1. Ag2CdGeTe4 [I-42m], -4.5% uniaxial strain parallel to [100]: r2SCAN E(ε) − E(0) 4.865 meV per atom, stress along the uniaxial loading direction (positive for tension) -0.992 GPa
2. Mo3Nb7 [C2/m]: HISS near-Fermi-level density of states (DOS, window half-width ≈ 0.2 eV) 0.807 states/eV per atom
3. KPdF3 [Pm-3m]: HSE06 calculated band gap 0.00 eV
4. Sr3Sn2GeF18 [R32]: r2SCAN+rVV10 (remark: doubtful: it includes the strain energy of another functional's geometry) formation energy -3.36 eV atom⁻¹
5. Br [C2/m]: HSE06+D3(BJ) calculated smallest valence-to-conduction band gap at the same k-point 1.676 eV
6. Pd3In2Sn3 [R-3m], at 20 GPa: HSE06 calculated band gap 0.00 eV
7. BiGaSeO6 [P312]: PBEsol (remark: without LO-TO splitting) maximum zone-center phonon frequency (no LO-TO splitting) 669 cm^-1
8. MnRu2PdCo2 [P4mm]: rVV10 (remark: not the ground state) mean atomic volume 13.1 Å³ per atom